Calculated properties

compound  symmetry  theory  calculated electronic band gap [eV]
tetragonal IrOsThAsP  P4/nmm, no. 129  DFT-LDA  0.0
cubic TaAu3Te4  P-43m, no. 215  r2SCAN+rVV10  1.4
hexagonal Ni2Y2Br  P63/mmc, no. 194  GGA-PBEsol  0.0
Cs2SnO2  P21/m  DD-r2SCANH with spin-orbit coupling  3.4
trigonal Ca2H2Te  P-3m1, no. 164  HSE  2.0
NaLiPtSb  F-43m  r2SCAN+rVV10  0.0
monoclinic Ba2Sb2O5  P21/c, no. 14  HSE  2.6
tetragonal Th2N2Te  I4/mmm, no. 139  HSE  2.3